First-principles data

an isolated pair of neutral Sr and Hf atoms, lowest electronic state found, relative to the separate atoms / scalar-relativistic CCSD(T) (remark: not checked against measurements) / V(r = 0.45 Å) 4484.5 eV / V(r = 0.5 Å) 3206.4 eV / V(r = 0.6 Å) 1673.2 eV / V(r = 0.7 Å) 943.9 eV / V(r = 0.8 Å) 567.7 eV / V(r = 0.9 Å) 353.3 eV